* Rh3CuAl4 (space group Pmmm, orthorhombic): PBEsol N(E) within ~0.4 eV of EF 0.361 states/eV per atom
* La8P3NTe4 (space group R-3m, rhombohedral), neutral Te_i center, 32 atoms/cell: HISS N(E) within ~0.4 eV of EF 0.250 states/eV per atom